Computed values

According to rev-vdW-DF2, a sheet of HgGeSe2 (two layers, turned 180°, Se over a hollow) has an a-axis length of 4.113 Å, an average distance from each atom to its closest neighbor of 2.625 Å, a distance between the outermost atomic planes of 12.38 Å and an interlayer separation d (center to center) of 7.489 Å. At the DFT (PBE) level, cubic ordered Mg₀.₂₅Cd₀.₇₅S in #215 shows an a-axis length of 5.870 Å, a D_calc of 4.021 g/cm³, an average distance from each atom to its closest neighbor of 2.507 Å and a mean interatomic distance between sulfur and its 4 nearest neighbouring atoms of 2.542 Å. According to DFT (LDA), trigonal NaCuIn₂I₈ in #156 (superlattice period 1 + 1) (remark: doubtful: it includes the strain energy of another functional's geometry) has a formation energy of -0.7 eV per atom. According to MACE-MPA-0+D3(BJ) (machine-learned potential), tetragonal KLaHfSnO₆ in #123 (superlattice period 2 + 2) has an atomic volume of 14 Å³ per atom. According to DFT (PBE), monoclinic Cu₄CoNiSn₂ in #12 (superlattice period 2 + 2) has a mean interatomic distance between nickel and its 12 nearest neighbouring atoms of 2.691 Å and a mean interatomic distance between cobalt and its 12 nearest neighbouring atoms of 2.691 Å. According to PET-MAD-S 1.6 (machine-learned potential), trigonal ordered In₀.₅Ga₀.₅P₀.₅Sb₀.₅ in #156 has an atomic volume of 27 Å³ per atom. At the PET-OMat-S (machine-learned potential) level, hexagonal Ti₂TaCrC₂ in #194 shows a bulk modulus K of 234 GPa. At the DFT (LDA) level, an atomically thin sheet of Ta₂SiS₂ (parallel-stacked bilayer, S on top of Ta) (remark: doubtful: the k-mesh, or the interpolation on it, may be too coarse) shows an average DOS within approximately ±0.2 eV of the Fermi level of 0.351 states/eV per atom. At the DFT (LDA) level, an atomically thin sheet of MoSeTe shows a formation energy of -0.4 eV per atom. At the PET-OMAD-S+D3(BJ) (machine-learned potential) level, an atomically thin sheet of CdCl₂ (bilayer, 180° twist, Cl on top of Cl) shows a bilayer E_bind per unit area of 0.168 J/m². At the DFT (PBEsol) level, orthorhombic ordered InAl₀.₅Ga₀.₅AsBi in #25 (superlattice period 2 + 2) shows a mean interatomic distance between gallium and its 4 nearest neighbouring atoms of 2.626 Å. At the DFT (LDA) level, an atomically thin sheet of WSTe (parallel-stacked bilayer, S on top of W) (remark: doubtful) shows an electron affinity (EA) of 3.3 eV. At the DFT (LDA) level, trigonal ordered Cd₀.₂₅Zn₀.₇₅Se₀.₂₅S₀.₂₅Te₀.₅ in #156 (superlattice period 1 + 1) shows a bulk modulus K of 58 GPa. According to MACE-MPA-0 (machine-learned potential), Fe2TeSeS2 in Pm (1 + 1 superlattice) has a bulk modulus K of 96 GPa. At the GW (G0W0@PBE) level, NaTaO3 in Amm2 shows a calculated energy band gap of 3.6 eV. When NaTaO3 (perovskite) is measured, the band gap is 4.0 eV (undoped photocatalyst). At the DFT (r2SCAN) level, tetragonal LaGdPt₂Bi₂ in #115 (superlattice period 1 + 1) shows a total magnetic moment per atom of 1.2 μ_B/atom. At the PET-OMat-S (machine-learned potential) level, tetragonal Cs₂SnPbCl₆ in #123 (superlattice period 2 + 2) shows a formation energy of -1.7 eV per atom. According to vdW-DF-cx, an atomically thin sheet of WSeTe (remark: doubtful) has an electron affinity (EA) of 3.4 eV. According to DFT (PBE), orthorhombic IrCoSi₂ in #26 has an atomic volume of 13 Å³ per atom. According to DFT (PBEsol), ZnCdC2O6 in R32 (2 + 2 superlattice) has an atomic volume of 10 Å³ per atom. According to Stillinger-Weber (force field), monoclinic Zn₃Cd₃S₂Se₂Te₂ in #6 (superlattice period 1 + 1) has an atomic volume of 26 Å³ per atom. According to LDA+SOC, an atomically thin sheet of WSSe (double layer, interlayer rotation 180°, Se at the S top site) (remark: doubtful) has an ionization energy of 5.8 eV. At the WC level, trigonal AlBP₂ in #156 shows a m_h* (harmonic average over directions) of 0.410 mₑ. According to hybrid DFT (HSE06), a sheet of MoTe2 (two layers, parallel, Te over Te) has a calculated energy band gap of 1.6 eV. At the DFT (LDA) level, an atomically thin sheet of WS₂ (two monolayers in the same orientation, sulfur above sulfur) shows a bilayer E_bind per unit area of 0.075 J/m². At the r2SCAN+D3(BJ) level, an atomically thin sheet of Ti₂Te₂P (double layer, interlayer rotation 180°, Te at the P top site) shows a work function φ of 5.0 eV. At the rSCAN level, tetragonal Fe₃Ni in #123 shows a total magnetic moment per atom of 2.3 μ_B/atom. At the DFT (LDA) level, rhombohedral Th₂Sn₃Bi₃ in #166 (superlattice period 1 + 1) (remark: doubtful: it includes the strain energy of another functional's geometry) shows a formation energy of -0.4 eV per atom. According to PBE+D3(BJ), an atomically thin sheet of MgI₂ (parallel-stacked bilayer, I on top of Mg) has an electron affinity (EA) of 2.9 eV. At the DFT (PBEsol) level, PbSnSeTe in P4/mmm shows an a-axis length of 4.406 Å, a c-axis length of 6.199 Å, a D_calc of 7.346 g/cm³, an average distance from each atom to its closest neighbor of 3.100 Å and a mean interatomic distance between tellurium and its 6 nearest neighbouring atoms of 3.110 Å. At the HSE03 level, an atomically thin sheet of GeBiSbS₄ (parallel-stacked bilayer, S on top of Ge) (remark: doubtful: the step to a band edge, which was taken from another method's bands, may not hold here) shows a calculated energy band gap of 0.0 eV. At the r2SCAN+D3(BJ) level, an atomically thin sheet of Bi₂S₃ (untwisted bilayer, S over a subsurface S site of the other layer) shows an ionization energy of 6.3 eV.